Simulation summary

Crystal, Space group, Case, Method, Result
Al3GaAs4, P-43m, -2.25% biaxial strain in the (111) plane, r2SCAN, volume 22.2 Å³/atom
Na2BiSbO6, R3, +1% biaxial strain in the (0001) plane, HSE06@PBE, calculated smallest direct gap 2.852 eV